DFT results

We ran r2SCAN meta-GGA on hexagonal CsSn2AsBr2 in P-6m2, No. 187 and found that its volume is 33.8 Å³/atom. When tetragonal Cs2ScAgCl6 in I4/mmm, No. 139 is calculated with HSE06 hybrid DFT, the calculated band gap is 4.88 eV. When trigonal Hf3SnS8 in P-3m1, No. 164 (+3% biaxial strain in the (0001) plane) is calculated with PBE+D3(BJ), the strain normal to the (0001) plane is -1.515 %. We ran r2SCAN+rVV10 on Pb3S2Te in Cmcm and found that its volume is 29.0 Å³/atom. When Al3V3N8 in R-3m (-3% biaxial strain in the (0001) plane) is calculated with DFT-LDA, the calculated smallest direct gap is 0.230 eV. We ran DFT (PBEsol) on hexagonal ordered Mg0.2Zn0.8O in P6_3mc, No. 186 and found that its density is 5.122 g/cm³, its mean distance to the nearest neighbour is 1.973 Å, its lattice constant a is 3.248 Å and its lattice constant c is 25.95 Å. When orthorhombic W2CoPt in Pmm2, No. 25 (at 4 GPa) is calculated with r2SCAN meta-GGA, the longest distance from Co to its first shell of neighbours is 2.795 Å and the change in volume is -1.254 %. When rhombohedral Nb2CN in R-3m, No. 166 is calculated with PET-OMat-S (machine-learned potential), the volume is 11.3 Å³/atom. We ran r2SCAN meta-GGA on tetragonal nickel in I4/mmm, No. 139 (at 8 GPa) and found that its net magnetic moment is 0.62 μB/atom. When Ni (Fm-3m) at ambient pressure is measured, the saturation moment per atom is 0.605 μB. We ran DFT (PBEsol) on trigonal Ga3Al3P5As in P3m1, No. 156 (-0.5% biaxial strain in the (0001) plane) and found that its strain normal to the (0001) plane is 0.226 %. When monoclinic AlLuTa2O8 in P2, No. 3 is calculated with DFT (PBEsol), the mean electron effective mass is 2.23 m_e. We ran DFT (PBE) on monoclinic Sc2GeHfO7 in Cm, No. 8 (+1% biaxial strain in the (001) plane) and found that its volume is 14.0 Å³/atom.